Computed values

crystal	symmetry	case	theory	mean lattice thermal conductivity at 300 K by the Boltzmann equation in a learned potential [W/(m K)]	lattice thermal conductivity in its best direction at 300 K by the Boltzmann equation in a learned potential [W/(m K)]	lattice thermal conductivity in its worst direction at 300 K by the Boltzmann equation in a learned potential [W/(m K)]	ratio of the best direction's lattice thermal conductivity to the worst's at 300 K by the Boltzmann equation in a learned potential	mean lattice thermal conductivity with one isotope of each element at 300 K by the Boltzmann equation in a learned potential [W/(m K)]	mean width of the phonons, as a share of their frequency, at 300 K by the Boltzmann equation in a learned potential [%]	lab value
AgNaRbP	P2<sub>1</sub>/m, No. 11	temperature: 300	Boltzmann equation in PET-MAD (on a structure that the potential relaxed and DFT didn't)	1.00	1.40	0.70	2.04	1.00	4.9	-
MgAs<sub>2</sub>O<sub>6</sub>	P-31m, No. 162	temperature: 300	Boltzmann equation in PET-MAD (on a structure that the potential relaxed and DFT didn't)	18.50	23.20	9.10	2.54	18.70	0.9	-
SrCuO2Cl	Cmme	temperature: 300	Boltzmann equation in PET-MAD, on a structure that the potential relaxed and DFT didn't	4.74	11.16	1.11	10.07	4.85	3.9	-
Ag2ZnSiO4	P4122	temperature: 300	Boltzmann equation in PET-MAD, on a structure that the potential relaxed and DFT didn't	4.36	4.97	4.05	1.23	4.43	2.3	-
BaB<sub>2</sub>S<sub>4</sub>	Cccm, No. 66	temperature: 300	Boltzmann equation in PET-MAD, on a structure that the potential relaxed and DFT didn't	7.25	16.04	2.72	5.90	7.50	1.6	-
CdSiP<sub>2</sub>	P-4m2, No. 115	temperature: 300	Boltzmann equation in PET-MAD (on a structure that the potential relaxed and DFT didn't)	16.90	19.30	12.2	1.58	17.50	1.0	CdSiP2 (chalcopyrite, I-42d): thermal conductivity 13.6 W/(m K) (single crystal)
In<sub>2</sub>Se<sub>3</sub>	Cc, No. 9	temperature: 300	Boltzmann equation in PET-MAD, on a structure that the potential relaxed and DFT didn't	1.47	2.05	1.03	2.00	1.47	3.4	In2Se3 (α): thermal conductivity 1.05 W/(m K) (300 K)
ZnBaAsF	P4/nmm, No. 129	temperature: 300	Boltzmann equation in PET-MAD, on a structure that the potential relaxed and DFT didn't	4.03	4.76	2.56	1.86	4.05	2.3	-
SnScNa	F-43m, No. 216	temperature: 300, grain: 50	Boltzmann equation in PET-MAD, on a structure that the potential relaxed and DFT didn't	6.93	6.93	6.93	1.00	7.02	1.2	-
AuReP<sub>4</sub>	C2/m, No. 12	temperature: 300	Boltzmann equation in PET-MAD, on a structure that the potential relaxed and DFT didn't	7.76	10.10	4.94	2.05	7.77	1.1	-
calcite-type InBO<sub>3</sub>	-	temperature: 300	Boltzmann equation in PET-OMAD, on a structure that the potential relaxed and DFT didn't	15.67	16.23	15.39	1.05	15.78	1.2	-
BeKB<sub>3</sub>N<sub>4</sub>	P6<sub>3</sub>/mmc, No. 194	temperature: 300	Boltzmann equation in PET-MAD, on a structure that the potential relaxed and DFT didn't	18.35	26.43	2.19	12.06	19.95	4.3	-
SnRb<sub>2</sub>As<sub>2</sub>	Ibam, No. 72	temperature: 300	Boltzmann equation in PET-OMAD, on a structure that the potential relaxed and DFT didn't	0.60	0.93	0.43	2.17	0.60	5.3	-
P<sub>2</sub>S	Fddd, No. 70	temperature: 300	Boltzmann equation in PET-MAD, on a structure that the potential relaxed and DFT didn't	3.03	3.37	2.74	1.23	3.04	1.6	-
In<sub>2</sub>Ba<sub>3</sub>P<sub>4</sub>	C2/c, No. 15	temperature: 300	Boltzmann equation in PET-MAD, on a structure that the potential relaxed and DFT didn't	1.43	1.52	1.27	1.20	1.43	2.0	-
LaSbO<sub>4</sub>	C2/c, No. 15	temperature: 300	Boltzmann equation in PET-MAD, on a structure that the potential relaxed and DFT didn't	5.45	7.35	4.28	1.72	5.46	2.0	-
hydrophilite (CaCl<sub>2</sub>)	-	temperature: 300	Boltzmann equation in PET-MAD, on a structure that the potential relaxed and DFT didn't	2.06	2.21	1.82	1.21	2.09	4.2	thermal conductivity 0.04 W/(cm K), or 4 W/(m K)
AlRbSe<sub>2</sub>	I-42d, No. 122	temperature: 300	Boltzmann equation in PET-MAD, on a structure that the potential relaxed and DFT didn't	0.81	0.97	0.50	1.95	0.82	7.3	-
cristobalite-type BPO4	I-4	temperature: 300	Boltzmann equation in PET-MAD, on a structure that the potential relaxed and DFT didn't	46.12	48.36	41.63	1.16	46.33	0.7	-
NaSbO<sub>3</sub>	Pnna, No. 52	temperature: 300	Boltzmann equation in PET-MAD, on a structure that the potential relaxed and DFT didn't	5.29	6.57	4.39	1.50	5.30	2.1	-
Ti<sub>2</sub>GeO<sub>6</sub>	C2/m, No. 12	temperature: 300	Boltzmann equation in PET-MAD (on a structure that the potential relaxed and DFT didn't)	10.00	14.50	7.00	2.07	10.10	3.0	-
SrBe2As2	P-3m1	temperature: 300, grain: 50	Boltzmann equation in PET-MAD, on a structure that the potential relaxed and DFT didn't	18.83	21.77	12.96	1.68	19.02	0.8	-
KLaPdO3	C2/m	temperature: 300	Boltzmann equation in PET-MAD, on a structure that the potential relaxed and DFT didn't	3.57	5.12	1.23	4.15	3.59	3.6	-
HfCaAs<sub>2</sub>	R-3m, No. 166	temperature: 300, grain: 50	Boltzmann equation in PET-MAD, on a structure that the potential relaxed and DFT didn't	5.19	5.37	4.83	1.11	5.24	0.9	-